First-principles data

[DFT-r2SCAN] P_Al at the coincidence-site-lattice interface between Al-terminated θ-CuAl2(001) and N-terminated WC-type TaN(0001), one impurity atom per 1.08 nm², near-coincidence match of 3:15 surface cells, in-plane rotation 15°, misfit accommodated by straining TaN 0.1% and -3.7% (remark: not checked against measurements; an idealized interface, with no sites tried inside the TaN): segregation energy from a substitutional site in bulk CuAl2 (negative if bound) (most stable site) = -0.66 eV